Simulation summary

When Co1 Fe1 Mn2 [Fm-3m] is calculated with MACE-MPA-0 (machine-learned potential), the K0 is 150 GPa.

We ran PBEsol on osmium diselenide [Pnnm] (on the lattice of FeSe2) and found that its K0 is 309 GPa.

When Ba2 O9 Sr1 Ti3 [Cm] is calculated with rigid-ion Morse (force field) (remark: doubtful), the K0 is 164 GPa.

We ran PET-OMat-S (machine-learned potential) on Nb3V3Mn2 [R3m] and found that its K0 is 193 GPa.

We ran PET-OMat-S (machine-learned potential) on Ge2 Ir1 Ni1 [Pmn21] and found that its K0 is 145 GPa.

We ran PBE on LaLuF6 [P2/m] and found that its K0 is 74 GPa.

We ran EAM (force field) on Pt3Ni3Al2 [Pmmm] and found that its K0 is 170 GPa.

We ran PET-OMat-S (machine-learned potential) on Ag3 Mg5 [Amm2] and found that its K0 is 51 GPa.

When fcc nickel is calculated with r2SCAN, the K0 is 226 GPa. Experimentally, it has a bulk modulus of 186 GPa (isothermal).

When B2 Mn1 P2 Rh1 [Pm] is calculated with PET-OMat-S (machine-learned potential), the K0 is 190 GPa.

We ran PET-OMat-S (machine-learned potential) on K1 Mg1 Sb1 [P4/nmm] and found that its K0 is 22 GPa.

When Zn2HgTe3 [I-4m2] is calculated with Stillinger-Weber (force field), the K0 is 48 GPa.

When In1 Na1 Te2 [I4/mcm] is calculated with PET-OMAD-S+D3(BJ) (machine-learned potential), the K0 is 30 GPa.

When Ru3Cu2NiAl6 [Cmmm] is calculated with PET-OMat-S (machine-learned potential), the K0 is 159 GPa.

We ran EAM (force field) on Co2 Fe5 Pd3 [P4/mmm] and found that its K0 is 167 GPa.

We ran SevenNet-0 (machine-learned potential) on Hf2 Nb1 Sc1 [Pmm2] (remark: doubtful: it relaxed to a cell whose proportions differ from the given one's by over 8%) and found that its K0 is 95 GPa.

We ran PET-OMat-S (machine-learned potential) on Au3 Ni1 Sn4 [P2/m] and found that its K0 is 78 GPa.

We ran MACE-MPA-0 (machine-learned potential) on Al3 As3 In2 Sb2 [R3m] and found that its K0 is 52 GPa.

When Al1 Co2 Nb1 [P4/mmm] is calculated with MACE-MPA-0 (machine-learned potential), the K0 is 202 GPa.

We ran PET-OMat-S (machine-learned potential) on Ge2 Pd4 Pt2 Si1 [Pm] and found that its K0 is 163 GPa.

We ran PBEsol on In1 N3 Y2 [P-3m1] (on the lattice of Sc2InN3) and found that its K0 is 334 GPa.

We ran PET-OMat-S (machine-learned potential) on Se8 W1 Zr1 [P422] and found that its K0 is 50 GPa.

We ran AM05 on Rb [Im-3m] and found that its K0 is 3 GPa. As measured, it has a bulk modulus of 2.5 GPa (bcc).

When Cd2ZnS2Se [P3m1] is calculated with PBE+D3(BJ), the K0 is 57 GPa.